DFT results

Formula & Space group & Case & Theory & Theoretical minimum direct band gap [eV] \\
\hline
GeAsSe & Pnna & - & rVV10 & 1.105 \\
RbLuS2 & P63/mmc & - & r2SCAN & 3.533 \\
InAu2AsS4 & P1 & at 6 GPa & HISS & 1.567 \\
AlB2N3 & I-4m2 & biaxial ε∥ = +2.25%, (110) plane & LAK & 4.656 \\